Computed values

La2YO3 [P-3m1], -2.4% biaxial strain in the (0001) plane / r²SCAN / out-of-plane strain ε⊥ for the (0001) orientation 2.922 %